Calculated properties

Crystal	Space group	Case	Theory	Remark	Result
BiScBa<sub>2</sub>O<sub>2</sub>Te<sub>3</sub>	Cm	-	DFT (PBEsol)	doubtful	orientationally averaged effective hole mass (harmonic average) 0.960 mₑ
Cu<sub>2</sub>SiSSe<sub>2</sub>	Cmc2<sub>1</sub>	-	DFT-LDA	-	theoretical band gap 0.92 eV
V<sub>3</sub>ZrC<sub>4</sub>	R-3m	neutral vanadium vacancy defect (Va<sub>V</sub>) (site 1 of 2), pure-element reservoirs, 32-atom supercell	r2SCAN+SOC	-	ΔE<sub>f</sub> 6.00 eV
Ga<sub>2</sub>MnMg<sub>6</sub>	-	(10-10) film, roughly 14 angstroms thick, using the ordered phase's crystallographic axes, outermost gallium atoms replaced by tin	BEEF-vdW	-	magnetic moment per atom 0.33 μB per atom
Ba<sub>2</sub>OTe	P4/nmm	P atom occupying an O lattice site (P<sub>O</sub>), substituted fraction x = 1/8	DFT (PBEsol)	-	net spin magnetic moment per cell 1 μ_B; largest atomic spin magnetic moment 0.427 μ_B
Rb2KRhCl6	P-3m1	-	sX-LDA	-	theoretical minimum direct band gap 3.724 eV
Ni<sub>8</sub>V	I4/mmm	-	DFT (PBEsol)	-	atomic volume 10.5 A^3/atom
CrIr2	Cmcm	(001) surface, 10.6 Å film	r2SCAN+rVV10	-	WF 5.31 eV
CuAuPd<sub>4</sub>	P4/mmm	(101) face, thickness t = 10.7 Å	r2SCAN meta-GGA	-	average DOS within approximately ±0.2 eV of the Fermi level 1.220 states/eV per atom
Ni<sub>7</sub>Ge<sub>2</sub>Si	I4/mmm	(100) face, thickness t = 3.6 Å	r2SCAN meta-GGA	-	WF 4.72 eV
Zn<sub>2</sub>ZrMg	Fm-3m	(110) face, thickness t = 11.5 Å	HSEsol	doubtful: it includes the strain energy of another functional's geometry	γ<sub>surf</sub> 1.37 J m⁻²
Au<sub>2</sub>Y	I4/mmm	-	HSE06 hybrid DFT	-	average DOS within approximately ±0.4 eV of the Fermi level 0.303 states/eV per atom
Mg<sub>6</sub>SrGe<sub>2</sub>	P4/mmm	-	MS-B86bl	-	average DOS within approximately ±0.4 eV of the Fermi level 0.328 states/eV per atom
Ni6ZnSn	P-6m2	Co substituting for Ni (site 2 of 2), 1 in 18	HSE06 hybrid DFT	doubtful: the cells may be in different spin or electronic states, so their differences needn't come from the stated change	average DOS within approximately ±0.4 eV of the Fermi level 0.236 states/eV per atom; DOS spin polarization near E<sub>F</sub> -8.69 %; net spin magnetic moment per cell 13.15 μ_B; largest atomic spin magnetic moment 2.169 μ_B
YCu2Ga2	P4/nmm	neutral Ga vacancy (5-fold site), 30-atom cell, from the pure elements	r2SCAN meta-GGA	-	ΔE<sub>f</sub> 2.15 eV
Co<sub>2</sub>TiZrGe<sub>2</sub>	Cm	-	DFT (PBEsol)	-	atomic volume 14.4 A^3/atom
ordered Mg<sub>0.75</sub>Hg<sub>0.25</sub>S	Cmmm	neutral S antisite on the Hg site (S<sub>Hg</sub>), 32-site supercell	r2SCAN+D3(BJ)-ATM	-	theoretical max. energy gap near E<sub>F</sub> 0.493 eV; theoretical HOMO-LUMO energy gap ΔE<sub>HL</sub> 0.493 eV
NbBe<sub>12</sub>	I4/mmm	neutral Nb antisite on the Be site (Nb<sub>Be</sub>) (12-fold site), 52-site supercell	vdW-DF3-opt2	-	average DOS within approximately ±0.4 eV of the Fermi level 0.209 states/eV per atom
SnSi<sub>4</sub>Ge<sub>4</sub>C	Cm	-	r2SCAN meta-GGA	doubtful: two programs disagree under PBEsol	mixing energy relative to SnSi<sub>8</sub>C and SnGe<sub>8</sub>C in the Cm structure -20.53 meV/atom
D022 vanadium trialuminide	I4/mmm	-	MS1	-	average DOS within approximately ±0.4 eV of the Fermi level 0.254 states/eV per atom
Al<sub>3</sub>ReU<sub>2</sub>	P6<sub>3</sub>/mmc	-	r2SCAN meta-GGA	-	average DOS within approximately ±0.4 eV of the Fermi level 0.862 states/eV per atom; DOS spin polarization near E<sub>F</sub> 60.93 %; largest atomic spin magnetic moment 2.371 μ_B
Ag<sub>2</sub>K<sub>2</sub>GeS<sub>4</sub>	Fddd	(001) face, thickness t = 5.2 Å	DFT-LDA	doubtful: it includes the strain energy of another functional's geometry	γ<sub>surf</sub> 0.32 J m⁻²
PuSbTe	P4/nmm	(100) face, thickness t = 6.4 Å	r2SCAN meta-GGA	-	magnetic moment per atom 1.58 μB per atom
AlInB8P6Sb4	Pm	-	rev-vdW-DF2	-	onset of the high-absorption region (α ≥ 10/μm) 2.475 eV; optical reflectivity at a wavelength of 589 nm 35.19 %; refractive index n (λ = 589 nm) 3.905; imaginary part of the refractive index at 589 nm 0.201; refractive index n (λ = 193 nm) 1.678; imaginary part of the refractive index at 193 nm 2.953
Ni<sub>4</sub>SrO<sub>8</sub>	R-3m	S atom occupying a Ni lattice site (S<sub>Ni</sub>) (site 1 of 2), substituted fraction x = 1/8	HSE03	-	net spin magnetic moment per cell 5.893 μ_B; largest atomic spin magnetic moment 1.731 μ_B
MgCaRb<sub>2</sub>Sb<sub>2</sub>	P-4m2	neutral Rb antisite on the Ca site (Rb<sub>Ca</sub>), 24-site supercell	r2SCAN+D4	-	net spin magnetic moment per cell 1 μ_B; largest atomic spin magnetic moment 0.150 μ_B
W3MoGe2Si6	C2/m	neutral Ge vacancy, 36-atom cell, from the pure elements	DFT (PBEsol)	-	ΔE<sub>f</sub> 2.01 eV
RhSi3As2	P1	Pd substituting for Rh (site 2 of 2), 1 in 6	PET-OMat-S (machine-learned potential)	-	substitution energy E<sub>sub</sub> 0.66 eV
AuAl7	Fm-3m	Zn substituting for Al (next to 12 Al), 1 in 56	HSE06 hybrid DFT	doubtful	average DOS within approximately ±0.4 eV of the Fermi level 0.313 states/eV per atom
Zn<sub>7</sub>Se<sub>5</sub>Te<sub>2</sub>	R3m	P atom occupying a Se lattice site (P<sub>Se</sub>) (site 2 of 5), substituted fraction x = 1/15	r2SCAN meta-GGA	-	a 4.076 Å; c 70.58 Å; average of the 4 shortest interatomic distances from the doping site 2.308 Å; change in average atomic volume -0.744 %
RbTiSe2	-	(001) film, about 8 Å thick (on the ordered crystal's own axes)	SCAN+rVV10	-	E<sub>vac</sub> − E<sub>VBM</sub> 4.32 eV
TaVFe2P2	Pmn21	-	r2SCAN meta-GGA	-	average DOS within approximately ±0.4 eV of the Fermi level 0.522 states/eV per atom; mixing energy relative to VFeP and TaFeP in the Pnma structure 6.727 meV/atom